Computed values

PBEsol with the gap of HSE06, with independent particles gives rhombohedral BiCl₆Lu (R3) (gap: HSE06, wavelength: 193, period: 100, width: 30, height: 150) a refractive index n of the film at 193 nm of 2.20 and a film extinction coefficient at 193 nm of 1.25. In experiments on Ru2Zr (P63/mmc), the band gap is 0 eV (C14, a metal, no gap). DFT (r2SCAN) gives C14 Laves phase Ru₂Zr a calculated band gap of 0.0 eV. DFT (r2SCAN) predicts that monoclinic Ag₂O₃Pd (Cm) has a density ρ of 7.66 g/cm^3, an E_compound − E_competing phases of 28 meV per atom and a cohesive energy of 3.36 eV per atom. DFT (r2SCAN) gives tetragonal Li₂Na₅Te₂ (P4/nmm) a density ρ of 2.37 g/cm^3, an E_compound − E_competing phases of 28 meV per atom, a cohesive energy of 2.21 eV per atom and a density of states at the Fermi level of 0.19 per eV per atom. hybrid DFT (HSE06) gives Bi2Al4O9 (Pbam) a calculated direct band gap of 4.09 eV. DFT (r2SCAN) predicts that the (112̄0) facet of rhombohedral Cs₄Sb₁₀Sn₆Zn₇ (R3c) has an E_surf of 0.4 J m-2. DFT (r2SCAN) predicts that the (102) facet of tetragonal Ga₃Mo₂Ta₇ (P4₂/mmc) has an E_surf of 2.4 J m-2. r²SCAN, harmonic predicts that Tm3O4F (R-3m) has a r2SCAN wavenumber of the lowest Γ-point optical phonon (negative when imaginary) of 53 cm^-1, an ω_max(Γ) (r2SCAN, no LO-TO splitting) of 569 cm^-1, a lowest phonon frequency at cell-doubling wave vectors from r2SCAN (negative values denote imaginary modes) of 29 cm^-1, a most negative vibrational frequency with the r2SCAN meta-GGA (0 if all frequencies are real) of 0 cm^-1, a maximum phonon wavenumber at the r2SCAN level of 631 cm^-1 and an avg. phonon freq. (DFT, r2SCAN) of 307 cm^-1.